At2CsFr (space group P4/mmm, #123) by r2SCAN => low-frequency dielectric constant 7.5